Computed values

formula & symmetry & system & theory & remark & ¹⁷O A-tensor eigenvalue of smallest magnitude [MHz] & ¹⁷O HFC principal value A$_{ii}$ (second largest in magnitude) [MHz] & principal component of A(¹⁷O) with the largest absolute value [MHz] & core contribution to the ¹⁷O Fermi contact term [MHz] \\
\hline
HfO2 & Pca21 & W on Hf's site, charge 0, spin 1, about C1 symmetry, nucleus: O with 1 W at 2.10 Å and 3 Hf at 2.15 to 2.25 Å, 2.1 Å from the atom with the most spin & HSE & the electron may be partly the host's own & 0.12 & -1.97 & 5.16 & 1.45 \\
hexagonal germania & - & V$_{\mathrm{Ge}}$–V$_{\mathrm{O}}$ center, charge +1, spin 1/2, about C1 symmetry, nucleus: O with 2 Ge at 1.74 to 1.75 Å, 2.87 Å from the atom with the most spin & HSE & - & -8.44 & -8.49 & -16.4 & 1.75 \\
anatase (titania) & - & Mn$_{\mathrm{Ti}}$ defect, charge 0, spin 3/2, about D2d symmetry, nucleus: O with 1 Mn at 1.90 Å and 2 Ti at 1.93 to 1.99 Å, 1.9 Å from the atom with the most spin, mean of 4 alike & HSE & - & -1.51 & -2.35 & 6.33 & -0.05 \\
α-aluminum oxide & R-3c & F$_{\mathrm{O}}$–Zn$_{\mathrm{Al}}$ center, charge +1, spin 1/2, about C1 symmetry, nucleus: O with 3 Al at 1.84 to 1.95 Å and 1 Zn at 1.91 Å, 2.78 Å from the atom with the most spin & HSE & - & 0.17 & 0.39 & -15.3 & 4.14 \\